{"formula": "wurtzite AlN", "sg": "P63mc", "case": "Ca on Al's site next to a vacancy of N, in its lowest form at each charge", "xc": "hybrid DFT (HSE06)", "remark": "not checked against measurements", "ε(+1/0) − E_VBM at ΔV/V = -1.5% (hydrostatic) [eV]": 1.691, "ε(+1/0) − E_VBM at ΔV/V = +1.5% (hydrostatic) [eV]": 1.790, "(+1/0) charge transition level above the VBM at -2% biaxial strain in the (001) plane [eV]": 1.776, "(+1/0) charge transition level above the VBM at +2% biaxial strain in the (001) plane [eV]": 1.708, "Fermi level above EV at which the stable charge state changes between +1 and 0, for the lowest-energy defect orientation at -1% strain under uniaxial stress along [100] [eV]": 1.743, "Fermi level above EV at which the stable charge state changes between +1 and 0, for the lowest-energy defect orientation at +1% strain under uniaxial stress along [100] [eV]": 1.728}
{"formula": "ordered Hf₀.₅Zr₀.₅O₂", "sg": "Pc", "case": "nitrogen–tungsten defect pair (N_O–W_Hf), ordered alloy, lowest-energy configuration for each charge state", "xc": "hybrid DFT (HSE06)", "remark": "the supercell may bias an open shell's anisotropy; not checked against measurements", "ε(+1/0) − E_VBM at ΔV/V = -1.5% (hydrostatic) [eV]": 3.775, "ε(+1/0) − E_VBM at ΔV/V = +1.5% (hydrostatic) [eV]": 3.603, "(+1/0) charge transition level above the VBM at -2% biaxial strain in the (001) plane [eV]": 3.830, "thermodynamic transition level ε(+1/0) relative to the valence band maximum, uniaxial stress along [100] giving -1% strain [eV]": 3.713, "thermodynamic transition level ε(+1/0) relative to the valence band maximum, uniaxial stress along [100] giving +1% strain [eV]": 3.659}
{"formula": "hexagonal GeO₂", "case": "nitrogen–nitrogen defect pair (N_O–N_O), energetically preferred configuration in each charge state", "xc": "hybrid DFT (HSE06)", "remark": "the supercell may bias an open shell's anisotropy; not checked against measurements", "ε(+1/0) − E_VBM at ΔV/V = -1.5% (hydrostatic) [eV]": 3.137, "ε(+1/0) − E_VBM at ΔV/V = +1.5% (hydrostatic) [eV]": 3.113, "(+1/0) charge transition level above the VBM at -2% biaxial strain in the (001) plane [eV]": 3.147, "(+1/0) charge transition level above the VBM at +2% biaxial strain in the (001) plane [eV]": 3.083, "Fermi level above EV at which the stable charge state changes between +1 and 0, for the lowest-energy defect orientation at -1% strain under uniaxial stress along [100] [eV]": 3.130, "Fermi level above EV at which the stable charge state changes between +1 and 0, for the lowest-energy defect orientation at +1% strain under uniaxial stress along [100] [eV]": 3.108}
{"formula": "cubic BN", "case": "carbon–oxygen defect pair (C_B–O_N), energetically preferred configuration in each charge state", "xc": "hybrid DFT (HSE06)", "remark": "a charge isn't stable at this strain; not checked against measurements", "ε(0/-1) − E_VBM at ΔV/V = -1.5% (hydrostatic) [eV]": 5.925, "thermodynamic transition level 0/-1 above the valence band edge for -2% biaxial strain on (001), in the most stable defect orientation [eV]": 5.581}
{"formula": "monoclinic HfO₂", "case": "fluorine–scandium defect pair (F_O–Sc_Hf), energetically preferred configuration in each charge state", "xc": "hybrid DFT (HSE06)", "remark": "the supercell may bias an open shell's anisotropy; not checked against measurements", "ε(+1/0) − E_VBM at ΔV/V = -1.5% (hydrostatic) [eV]": 0.238, "ε(+1/0) − E_VBM at ΔV/V = +1.5% (hydrostatic) [eV]": 0.256, "(+1/0) charge transition level above the VBM at -2% biaxial strain in the (001) plane [eV]": 0.259, "(+1/0) charge transition level above the VBM at +2% biaxial strain in the (001) plane [eV]": 0.281, "thermodynamic transition level ε(+1/0) relative to the valence band maximum, uniaxial stress along [100] giving -1% strain [eV]": 0.253, "thermodynamic transition level ε(+1/0) relative to the valence band maximum, uniaxial stress along [100] giving +1% strain [eV]": 0.232}
{"formula": "m-ZrO₂", "case": "chlorine–tantalum defect pair (Cl_O–Ta_Zr), energetically preferred configuration in each charge state", "xc": "hybrid DFT (HSE06)", "remark": "the supercell may bias an open shell's anisotropy; not checked against measurements", "ε(0/-2) − E_VBM at ΔV/V = -1.5% (hydrostatic) [eV]": 5.125, "ε(0/-2) − E_VBM at ΔV/V = +1.5% (hydrostatic) [eV]": 5.022, "(0/-2) charge transition level above the VBM at -2% biaxial strain in the (001) plane [eV]": 5.297, "(0/-2) charge transition level above the VBM at +2% biaxial strain in the (001) plane [eV]": 4.894, "thermodynamic transition level ε(0/-2) relative to the valence band maximum, uniaxial stress along [100] giving -1% strain [eV]": 5.129, "thermodynamic transition level ε(0/-2) relative to the valence band maximum, uniaxial stress along [100] giving +1% strain [eV]": 5.002}
{"formula": "Si₂N₂O", "sg": "Cmc2₁", "case": "aluminum–fluorine defect pair (Al_Si–F_O), energetically preferred configuration in each charge state", "xc": "hybrid DFT (HSE06)", "remark": "the pair may not be bound; not checked against measurements", "ε(0/-2) − E_VBM at ΔV/V = -1.5% (hydrostatic) [eV]": 4.876, "ε(0/-2) − E_VBM at ΔV/V = +1.5% (hydrostatic) [eV]": 4.866, "(0/-2) charge transition level above the VBM at -2% biaxial strain in the (001) plane [eV]": 4.920, "(0/-2) charge transition level above the VBM at +2% biaxial strain in the (001) plane [eV]": 4.910, "thermodynamic transition level ε(0/-2) relative to the valence band maximum, uniaxial stress along [100] giving -1% strain [eV]": 4.875, "thermodynamic transition level ε(0/-2) relative to the valence band maximum, uniaxial stress along [100] giving +1% strain [eV]": 4.850}
{"formula": "diamond cubic Si", "case": "antimony–tellurium defect pair (Sb_Si–Te_Si), energetically preferred configuration in each charge state", "xc": "hybrid DFT (HSE06)", "ε(+1/0) − E_VBM at ΔV/V = -1.5% (hydrostatic) [eV]": 1.027, "ε(+1/0) − E_VBM at ΔV/V = +1.5% (hydrostatic) [eV]": 1.062, "thermodynamic transition level +1/0 above the valence band edge for -2% biaxial strain on (001), in the most stable defect orientation [eV]": 0.875, "Fermi level above EV at which the stable charge state changes between +1 and 0, for the lowest-energy defect orientation at -1% strain under uniaxial stress along [110] [eV]": 0.962, "Fermi level above EV at which the stable charge state changes between +1 and 0, for the lowest-energy defect orientation at +1% strain under uniaxial stress along [110] [eV]": 1.013}
{"formula": "zinc-blende GaAs", "sg": "F-43m", "case": "Te on As's site next to a vacancy of Ga, in its lowest form at each charge", "xc": "hybrid DFT (HSE06)", "ε(-1/-2) − E_VBM at ΔV/V = -1.5% (hydrostatic) [eV]": 0.491, "ε(-1/-2) − E_VBM at ΔV/V = +1.5% (hydrostatic) [eV]": 0.515, "thermodynamic transition level -1/-2 above the valence band edge for +2% biaxial strain on (001), in the most stable defect orientation [eV]": 0.404, "Fermi level above EV at which the stable charge state changes between -1 and -2, for the lowest-energy defect orientation at -1% strain under uniaxial stress along [110] [eV]": 0.459, "Fermi level above EV at which the stable charge state changes between -1 and -2, for the lowest-energy defect orientation at +1% strain under uniaxial stress along [110] [eV]": 0.491}
{"formula": "zincblende ZnSe", "case": "copper substituting for zinc, energetically preferred configuration in each charge state", "xc": "hybrid DFT (HSE06)", "remark": "not checked against measurements", "ε(0/-1) − E_VBM at ΔV/V = -1.5% (hydrostatic) [eV]": 0.654, "ε(0/-1) − E_VBM at ΔV/V = +1.5% (hydrostatic) [eV]": 0.667, "thermodynamic transition level 0/-1 above the valence band edge for -2% biaxial strain on (001), in the most stable defect orientation [eV]": 0.640, "thermodynamic transition level 0/-1 above the valence band edge for +2% biaxial strain on (001), in the most stable defect orientation [eV]": 0.654, "Fermi level above EV at which the stable charge state changes between 0 and -1, for the lowest-energy defect orientation at -1% strain under uniaxial stress along [110] [eV]": 0.633, "Fermi level above EV at which the stable charge state changes between 0 and -1, for the lowest-energy defect orientation at +1% strain under uniaxial stress along [110] [eV]": 0.659}